Simulation summary

## S at the Σ3 (112)[1-10] symmetric tilt grain boundary in bcc W, substituting on the most open W site, one solute atom per 0.74 nm²
DFT-r2SCAN results
remark: this method missed its lab check
E_seg relative to a substitutional site in bulk W (negative if bound): -0.16 eV